Relaxed structures from a DFT study of Ba on Hf's site next to Nb on Hf's site in HfO2 (P21/c)

They can include metastable forms, forms that only their symmetry keeps from distorting, and reference structures, such as a clean host or a free molecule. Many lattices were held, and may come from another functional. Learned potentials proposed many of the starting structures, and made any amorphous part.

A supercell with the defect (1 Ba, 46 Hf, 1 Nb and 96 O atoms, net moment 1 μB), relaxed in HSE06:
144
Lattice="-4.2489 10.3633 -5.2169 4.2489 10.3633 5.2169 11.0918 -5.1816 -5.2374" pbc="T T T"
O 6.083 6.582 -7.84
O 6.47 3.661 -7.659
O 6.709 9.048 -7.743
O 8.484 11.238 -7.068
O 8.475 0.867 -7.047
O 3.34 6.017 -7.034
Hf 5.097 4.966 -6.765
Hf 5.1 10.122 -6.771
O 8.583 6.063 -6.749
Hf 7.276 2.34 -6.298
Hf 7.294 7.525 -6.299
Hf 2.235 7.554 -6.342
O 9.013 -1.693 -6.033
O 9.021 3.435 -6.046
O 3.899 3.465 -6.003
O 3.93 8.618 -6.047
O -1.286 8.692 -5.988
O 9.023 8.661 -6.027
O 10.827 -3.826 -5.493
O 0.663 6.392 -5.381
O 5.707 11.605 -5.353
O 5.73 1.245 -5.335
O 10.855 1.253 -5.346
O 5.728 6.418 -5.29
O 10.922 6.465 -5.292
O 10.841 11.538 -5.35
O 0.597 11.634 -5.328
O 6.225 3.919 -5.086
O 1.115 9.076 -5.142
O 6.209 9.103 -5.125
O 8.008 12.047 -4.453
O 8.037 1.708 -4.402
O 2.924 6.913 -4.421
O 2.918 12.084 -4.44
O -2.034 12.423 -4.411
O 8 6.97 -4.336
Hf -0.421 7.795 -4.305
Hf 9.683 13.135 -4.16
Hf 4.646 13.152 -4.161
Hf 9.814 -2.432 -4.142
Hf 4.662 2.806 -4.144
Hf 9.737 2.802 -4.128
Hf 4.647 7.992 -4.143
Hf 9.744 7.996 -4.133
Nb -0.446 13.267 -4.134
Ba -3.086 10.335 -3.801
Hf 6.889 0.186 -3.695
Hf 11.969 0.22 -3.716
Hf 1.803 5.378 -3.696
Hf 6.865 5.408 -3.697
Hf 11.993 5.421 -3.677
Hf 1.723 10.606 -3.716
Hf 6.85 10.559 -3.706
Hf 11.962 10.555 -3.71
Hf 6.873 15.755 -3.718
O 8.611 -0.896 -3.426
O 3.501 4.323 -3.416
O 8.59 4.337 -3.444
O 3.468 9.517 -3.446
O 8.584 9.5 -3.417
O 3.473 14.672 -3.437
O 8.558 14.666 -3.432
O -0.879 9.43 -3.241
O 10.414 1.324 -2.753
O 10.398 11.61 -2.76
O 0.204 11.851 -2.758
O 5.311 1.32 -2.723
O 5.298 6.533 -2.713
O 10.402 6.516 -2.726
O 0.238 6.564 -2.735
O 5.304 11.691 -2.747
O 5.303 16.879 -2.748
O 5.788 -1.346 -2.516
O 5.793 3.845 -2.486
O 10.857 3.842 -2.501
O 0.684 3.872 -2.502
O 5.771 9.029 -2.515
O 10.902 9.013 -2.516
O 5.78 14.191 -2.516
O 0.674 14.264 -2.494
O 0.913 9.176 -2.304
O 7.613 0.839 -1.811
O 2.489 0.868 -1.762
O 2.517 6.036 -1.803
O 7.586 6.028 -1.78
O 12.72 6.079 -1.839
O 7.61 11.23 -1.821
O 2.509 11.278 -1.839
O 2.519 16.414 -1.801
Hf 4.206 10.168 -1.56
Hf 4.239 15.302 -1.573
Hf 4.218 -0.211 -1.536
Hf -0.916 4.962 -1.519
Hf 4.265 4.994 -1.537
Hf 9.32 4.97 -1.533
Hf 9.329 10.149 -1.548
Hf -0.905 15.326 -1.5
Hf -0.864 10.17 -1.318
Hf 1.333 2.428 -1.123
Hf 6.446 2.351 -1.104
Hf 11.517 2.371 -1.114
Hf 6.444 7.57 -1.092
Hf 11.556 7.567 -1.084
Hf 6.455 12.738 -1.09
Hf 1.35 12.773 -1.081
Hf 1.255 17.913 -1.134
Hf 1.36 7.512 -1.046
O 8.147 3.441 -0.835
O 3.139 3.472 -0.838
O 13.103 3.535 -0.814
O 8.159 8.637 -0.816
O 3.049 8.651 -0.803
O 3.061 13.835 -0.817
O 4.889 6.443 -0.106
O 9.987 6.441 -0.128
O 4.884 11.625 -0.146
O 0.019 19.243 -0.126
O 0.267 3.944 0.103
O 5.342 3.922 0.145
O 10.423 3.923 0.104
O 5.359 9.122 0.083
O 10.467 9.105 0.096
O 0.258 14.263 0.123
O 5.369 14.286 0.105
O 0.224 9.097 0.192
O 2.089 6.893 0.798
O 7.178 6.928 0.809
O 12.307 6.894 0.783
O 2.11 12.079 0.795
O 7.188 12.087 0.808
O 2.004 17.336 0.817
Hf 3.806 8.01 1.067
Hf 8.905 7.99 1.069
Hf 3.805 13.173 1.067
Hf 6.024 5.423 1.537
Hf 6.008 10.582 1.509
O 2.714 4.372 1.744
O 2.601 9.484 1.811
O 7.731 9.497 1.815
O 2.64 14.707 1.787
O 4.476 11.715 2.441
O 4.443 6.545 2.492
O 4.939 9.049 2.657
Hf 3.326 10.143 3.673
